[r2SCAN with semicore states] amorphous InGaZnO4 of low density (5.24 g/cm³), Zn atom (bonded to 4 O at 1.94 to 2.02 Å), defect-free, quenched sample 2 (remark: such values missed their lab check; a learned potential made the glass): ⁶⁷Zn C_Q = 55.6 MHz